An O atom (bonded to 2 Ga and 1 Zn; 2.88 Å from the defect) at an O vacancy holding two H (charge +2; as one H on metal and a hydroxyl; the missing O was bonded to 4 Zn; nearest metals Zn at 1.8 Å, Zn at 1.9 Å, Zn at 2.1 Å, Zn at 2.4 Å and Zn at 3.4 Å) in gallium zinc oxide (amorphous, 1 Ga per 2 Zn) was studied in DFT-r2SCAN (remark: such values missed their lab check; a learned potential made the glass), where its quadrupole coupling C_Q of ¹⁷O equals 5.49 MHz and its field-gradient asymmetry η equals 0.33.

An O atom (bonded to 1 In and 2 Ga; 2.95 Å from the defect) at an O vacancy holding one H (charge +1; as H on metal; the missing O was bonded to 1 In and 3 Ga; nearest metals Ga at 1.9 Å, Ga at 1.9 Å, Ga at 2.4 Å, In at 2.7 Å and Ga at 3.2 Å) in indium gallium oxide (amorphous, 1 In per 2 Ga) was studied in LAK on r²SCAN geometries (remark: such values missed their lab check; a learned potential made the glass), where its quadrupole coupling C_Q of ¹⁷O equals 5.17 MHz.

An O atom (bonded to 1 In and 2 Ga at 1.84 to 2.19 Å) in amorphous In-Ga-Zn-O (In:Ga:Zn = 3:2:1) (sample 6, generated by quenching, no defect introduced) was studied in HSE06 on r²SCAN geometries (remark: such values missed their lab check; a learned potential made the glass), where its quadrupole coupling C_Q of ¹⁷O equals 5.43 MHz.

An O atom (bonded to 2 Ga and 1 Zn; 2.94 Å from the defect) at an O vacancy holding two H (charge +2; as one H on metal and a hydroxyl; the missing O was bonded to 3 Ga; nearest metals Ga at 1.9 Å, Ga at 2.0 Å, Ga at 2.1 Å, Zn at 3.0 Å and Ga at 3.1 Å) in amorphous Ga-Zn oxide (Ga:Zn = 5:1) was studied in HSE06 on r²SCAN geometries (remark: such values missed their lab check; a learned potential made the glass), where its quadrupole coupling C_Q of ¹⁷O equals 6.11 MHz.

Within DFT-r2SCAN, an O atom (bonded to 3 In and 1 Zn at 2.15 to 2.24 Å) in amorphous In-Ga-Zn-O (In:Ga:Zn = 4:1:1) (sample 6, generated by quenching, no defect introduced) (remark: such values missed their lab check; a learned potential made the glass) is found to have a quadrupole coupling C_Q of ¹⁷O of -0.93 MHz and a field-gradient asymmetry η of 0.43.

An O atom (bonded to 1 In, 1 Ga and 2 Zn; 3.26 Å from the defect) at an O vacancy with one H 2.6 Å away (charge -1; as H on metal; the missing O was bonded to 3 In and 1 Zn; the metals nearest to the vacant site are In at 1.8 Å, Zn at 2.3 Å, In at 2.3 Å, In at 2.6 Å and Zn at 2.8 Å) in amorphous In-Ga-Zn-O (In:Ga:Zn = 2:1:3) was studied in LAK on r²SCAN geometries (remark: such values missed their lab check; a learned potential made the glass; it may ionize in a larger cell; metals trap two of the electrons, and in HSE06 such forms are almost never as stable as charge +1), where its quadrupole coupling C_Q of ¹⁷O equals 2.57 MHz.

An O atom (bonded to 2 In and 1 Ga; 3.06 Å from the defect) at interstitial H (charge -1; as H on metal; nearest metals Ga at 1.6 Å, In at 2.3 Å, In at 2.9 Å, In at 3.5 Å and In at 3.6 Å) in amorphous In-Ga oxide (In:Ga = 2:1) was studied in HSE06 on r²SCAN geometries (remark: such values missed their lab check; a learned potential made the glass; usually not the lowest form at this charge; includes a lasting rearrangement of the glass), where its quadrupole coupling C_Q of ¹⁷O equals 5.79 MHz.

Within HSE06 on r²SCAN geometries, an O atom (bonded to 2 In and 1 Zn; 2.27 Å from the defect) at interstitial H (charge -1; as a hydroxyl; nearest metals Zn at 2.6 Å, In at 2.6 Å, In at 2.7 Å, In at 2.8 Å and In at 2.8 Å) in indium zinc oxide (amorphous, 5 In per 1 Zn) (remark: such values missed their lab check; a learned potential made the glass; it may ionize in a larger cell; metals trap two of the electrons, and in HSE06 such forms are almost never as stable as charge +1; includes a lasting rearrangement of the glass) is found to have a quadrupole coupling C_Q of ¹⁷O of 2.63 MHz.

An O atom (bonded to 1 Ga and 3 Zn; 3.21 Å from the defect) at interstitial H (charge +1; as a hydroxyl; nearest metals Ga at 2.4 Å, Zn at 2.4 Å, Ga at 2.9 Å, Zn at 3.0 Å and In at 3.3 Å) in amorphous In-Ga-Zn-O (In:Ga:Zn = 2:1:2) was studied in LAK on r²SCAN geometries (remark: such values missed their lab check; a learned potential made the glass), where its quadrupole coupling C_Q of ¹⁷O equals 3.79 MHz.

An O atom (bonded to 3 Ga; 3.76 Å from the defect) (the higher in coupling of 2 such) at interstitial H (charge +1; as a hydroxyl; nearest metals Ga at 2.4 Å, Ga at 2.4 Å, Ga at 2.6 Å, Ga at 2.7 Å and Ga at 3.4 Å) in amorphous Ga2O3 was studied in HSE06 on r²SCAN geometries (remark: such values missed their lab check; a learned potential made the glass), where its quadrupole coupling C_Q of ¹⁷O equals 6.33 MHz.

Within HSE06 on r²SCAN geometries, an O atom (bonded to 1 In and 3 Zn at 1.93 to 2.12 Å) in amorphous In-Ga-Zn-O (In:Ga:Zn = 1:3:6) (sample 7, generated by quenching, no defect introduced) (remark: such values missed their lab check; a learned potential made the glass) is found to have a quadrupole coupling C_Q of ¹⁷O of 0.95 MHz.

An O atom (bonded to 2 In and 2 Ga; 3.72 Å from the defect) at an O vacancy with one H 2.4 Å away (charge -1; as H on metal; the missing O was bonded to 1 In and 2 Ga; the metals nearest to the vacant site are Ga at 1.3 Å, In at 1.9 Å, Ga at 2.2 Å, Ga at 3.6 Å and In at 3.6 Å) in amorphous In-Ga oxide (In:Ga = 1:1) was studied in HSE06 on r²SCAN geometries (remark: such values missed their lab check; a learned potential made the glass; metals trap two of the electrons, and in HSE06 such forms are almost never as stable as charge +1), where its quadrupole coupling C_Q of ¹⁷O equals 3.32 MHz.

Within HSE06 on r²SCAN geometries, an O atom (bonded to 3 Ga; 2.99 Å from the defect) at an O vacancy (charge 0; the missing O was bonded to 1 In and 2 Ga; nearest metals Ga at 1.3 Å, Ga at 1.4 Å, In at 2.6 Å, Ga at 3.3 Å and In at 3.7 Å) in indium gallium oxide (amorphous, 1 In per 5 Ga) (remark: such values missed their lab check; a learned potential made the glass) is found to have a quadrupole coupling C_Q of ¹⁷O of 4.99 MHz.

Within DFT-r2SCAN, an O atom (bonded to 1 In, 2 Ga and 1 Zn at 1.91 to 2.15 Å) in amorphous In-Ga-Zn-O (In:Ga:Zn = 2:3:1) (sample 5, generated by quenching, no defect introduced) (remark: such values missed their lab check; a learned potential made the glass) is found to have a quadrupole coupling C_Q of ¹⁷O of -2.22 MHz and a field-gradient asymmetry η of 0.61.

An O atom (bonded to 4 In; 3.13 Å from the defect) at an O vacancy with one H 2.7 Å away (charge -1; as H on metal; the missing O was bonded to 2 In and 1 Ga; the metals nearest to the vacant site are In at 1.5 Å, Ga at 1.7 Å, In at 2.9 Å, Zn at 3.2 Å and In at 3.3 Å) in amorphous In-Ga-Zn-O (In:Ga:Zn = 3:1:1) was studied in HSE06 on r²SCAN geometries (remark: such values missed their lab check; a learned potential made the glass; metals trap two of the electrons, and in HSE06 such forms are almost never as stable as charge +1; includes a lasting rearrangement of the glass), where its quadrupole coupling C_Q of ¹⁷O equals 3.18 MHz.

Within HSE06 on r²SCAN geometries, an O atom (bonded to 1 In and 3 Zn; to 2 In and 2 Zn without the defect; 2.58 Å from the defect) at an O vacancy (charge +2; the missing O was bonded to 2 In and 2 Zn; nearest metals Zn at 2.3 Å, Zn at 2.3 Å, In at 2.7 Å, In at 3.0 Å and Zn at 3.0 Å) in indium zinc oxide (amorphous, 1 In per 2 Zn) (remark: such values missed their lab check; a learned potential made the glass) is found to have a quadrupole coupling C_Q of ¹⁷O of 2.01 MHz.

An O atom (bonded to 2 In, 1 Ga and 1 Zn; 2.70 Å from the defect) at an O vacancy with one H 3.4 Å away (charge -1; as H on metal; the missing O was bonded to 2 Ga and 2 Zn; the metals nearest to the vacant site are Zn at 1.3 Å, Zn at 1.6 Å, Ga at 2.3 Å, In at 2.8 Å and Ga at 3.2 Å) in amorphous InGaZnO<sub>4</sub> quenched at 3 K/ps was studied in HSE06 on r²SCAN geometries (remark: such values missed their lab check; a learned potential made the glass; it may ionize in a larger cell; metals trap two of the electrons, and in HSE06 such forms are almost never as stable as charge +1), where its quadrupole coupling C_Q of ¹⁷O equals 4.02 MHz.

Within LAK on r²SCAN geometries, an O atom (bonded to 2 Ga and 1 Zn; to 2 Ga and 2 Zn without the defect; 2.37 Å from the defect) at an O vacancy holding one H (charge +1; as H on metal; the missing O was bonded to 1 In, 2 Ga and 1 Zn; nearest metals Ga at 1.8 Å, Zn at 1.8 Å, In at 2.2 Å, Ga at 2.9 Å and In at 3.7 Å) in amorphous In-Ga-Zn oxide (In:Ga:Zn = 2:1:1) (remark: such values missed their lab check; a learned potential made the glass) is found to have a quadrupole coupling C_Q of ¹⁷O of 4.77 MHz.

Within LAK on r²SCAN geometries, an O atom (bonded to 4 In; 3.88 Å from the defect) at an O vacancy (charge +2; the missing O was bonded to 2 In and 1 Ga; nearest metals Ga at 2.1 Å, In at 2.4 Å, In at 2.4 Å, Zn at 2.9 Å and In at 3.5 Å) in amorphous In-Ga-Zn-O (In:Ga:Zn = 10:1:1) (remark: such values missed their lab check; a learned potential made the glass; the sign means little, as η is near 1) is found to have a quadrupole coupling C_Q of ¹⁷O of -2.42 MHz.

Within DFT-r2SCAN, an O atom (bonded to 2 In, 1 Ga and 1 Zn; 3.33 Å from the defect) at interstitial H (charge +1; as a hydroxyl; nearest metals Zn at 2.4 Å, In at 2.5 Å, Zn at 2.7 Å, In at 2.8 Å and Ga at 2.8 Å) in amorphous In-Ga-Zn-O (In:Ga:Zn = 3:1:2) (remark: such values missed their lab check; a learned potential made the glass; the sign means little, as η is near 1) is found to have a quadrupole coupling C_Q of ¹⁷O of -1.06 MHz and a field-gradient asymmetry η of 0.90.

Within HSE06 on r²SCAN geometries, an O atom (bonded to 2 Ga and 1 Zn; 3.93 Å from the defect) at interstitial H (charge +1; as a hydroxyl; nearest metals Zn at 2.4 Å, Zn at 2.5 Å, Zn at 2.5 Å, Ga at 3.0 Å and Zn at 3.0 Å) in amorphous Ga-Zn oxide (Ga:Zn = 1:1) (remark: such values missed their lab check; a learned potential made the glass) is found to have a quadrupole coupling C_Q of ¹⁷O of 5.48 MHz.

Within DFT-r2SCAN, an O atom (bonded to 2 Ga and 1 Zn; 2.81 Å from the defect) at interstitial H (charge -1; as H on metal; nearest metals Ga at 1.5 Å, Ga at 2.5 Å, Ga at 2.8 Å, Ga at 3.0 Å and Ga at 3.1 Å) in gallium zinc oxide (amorphous, 2 Ga per 1 Zn) (remark: such values missed their lab check; a learned potential made the glass; usually not the lowest form at this charge) is found to have a quadrupole coupling C_Q of ¹⁷O of 4.68 MHz and a field-gradient asymmetry η of 0.46.

An O atom (bonded to 3 In and 1 Zn at 2.05 to 2.40 Å) in indium zinc oxide (amorphous, 1 In per 1 Zn) (sample 5, generated by quenching, no defect introduced) was studied in HSE06 on r²SCAN geometries (remark: such values missed their lab check; a learned potential made the glass), where its quadrupole coupling C_Q of ¹⁷O equals 4.08 MHz.

Within DFT-r2SCAN, an O atom (bonded to 2 In and 1 Ga; 2.53 Å from the defect) at an O vacancy with one H 2.7 Å away (charge -1; as H on metal; the missing O was bonded to 1 In, 1 Ga and 1 Zn; the metals nearest to the vacant site are Zn at 1.8 Å, In at 1.8 Å, In at 2.8 Å, In at 2.9 Å and Ga at 3.1 Å) in amorphous In-Ga-Zn-O (In:Ga:Zn = 4:2:3) (remark: such values missed their lab check; a learned potential made the glass; metals trap two of the electrons, and in HSE06 such forms are almost never as stable as charge +1) is found to have a quadrupole coupling C_Q of ¹⁷O of 4.77 MHz and a field-gradient asymmetry η of 0.50.